First-principles data

BaKBiTe₃ (P2₁/m) (on the lattice of BaAgBiTe3) was studied in GGA-PBEsol, where its calculated lowest direct band-gap energy E_dir equals 0.441 eV. Within DFT-LDA, RbTlZn₂P₂ (P3̄m1) is found to have a B0 of 50 GPa. ordered Mo₀.₅W₀.₅Si₂ (P4/nmm) was studied in vdW-DF-cx (remark: doubtful: it includes the strain energy of another functional's geometry), where its heat of formation equals -0.5 eV atom⁻¹. Within GGA-PBEsol, Nb₇Ge (I4/mmm) (-1.5% uniaxial strain along [110]) is found to have a volume of 17 Å3/atom. Within HLE17, TaTi₂O₆ (P312) is found to have a calculated E_gap of 0.0 eV. FeNiCo₁₆ (C2/m) was studied in r²SCAN, where its heat of formation equals 0.0 eV atom⁻¹. Within GGA-PBEsol, ordered InGaBiAs₀.₅Sb₀.₅ (C2) is found to have a DOS within ~0.2 eV of EF of 0.056 states/eV per atom. Within GGA-PBEsol, Zr₅WZn₂ (I4/mmm) (-3% biaxial strain in the (110) plane, other dimensions held) is found to have a DOS within ~0.2 eV of EF of 0.975 states/eV per atom, an elastic strain energy of 27.01 meV per atom and an average of the two in-plane principal stresses (tension taken as positive) of -8.281 GPa. Within HSE, Ca2AuO2I (R-3m) (-0.75% biaxial strain in the (10-10) plane) is found to have an onset of the high-absorption region (α ≥ 10/μm) of 4.237 eV, a power reflection coefficient at 589 nm of 13.14 %, a n(589 nm) of 2.137, an imaginary refractive index (589 nm) of 0.000, a n(193 nm) of 2.601 and an imaginary refractive index (193 nm) of 1.132. Within DFT-LDA, rock-salt uranium arsenide is found to have a DOS within ~0.2 eV of EF of 3.253 states/eV per atom, an average electron speed at the Fermi level of 1.172 10⁵ m/s, a spin polarisation near the Fermi level of 68.19 %, an arithmetic mean of the Voigt and Reuss shear moduli of 45.50 GPa, an aggregate Young's modulus Y (VRH) of 119.8 GPa and a second-order elastic constant C11 of 315.6 GPa. ZrPtAu7 (Imm2) was studied in GGA-PBEsol, where its heat of formation equals -0.2 eV atom⁻¹. rock-salt thallium chloride (Fm3̄m) (-1% biaxial strain in the (110) plane) was studied in AM05, where its elastic strain energy equals 0.585 meV per atom and its average of the two in-plane principal stresses (tension taken as positive) equals -0.293 GPa. Within MS-PBEl, TiCo₂RuSi₅ (P3m1) (remark: doubtful: it includes the strain energy of another functional's geometry) is found to have a heat of formation of -0.4 eV atom⁻¹. Y2ScNi9 (R-3m) (at 3 GPa) was studied in GGA-PBEsol, where its length of lattice vector a equals 4.797 Å, its unit-cell edge length c equals 23.88 Å, its mass density equals 7.860 g/cc, its ⟨dNN⟩ equals 2.480 Å, its shortest Ni–X distance (X in the first shell) equals 2.377 Å and its d_max from Ni to its first coordination shell equals 3.083 Å. ordered RbTe₀.₅Se₀.₅S₂ (P1) (+1.2% uniaxial strain along [001]) was studied in GGA-PBEsol, where its hole effective mass mh* harmonically averaged over directions equals 1.299 m_e, its elastic strain energy equals 0.159 meV per atom and its σ (uniaxial, tension positive) equals 0.141 GPa. SiS₂ (silicon disulfide) (Pa3̄) was studied in rev-vdW-DF2, where its energy per atom referenced to the C2/m structure equals 247.6 meV per atom.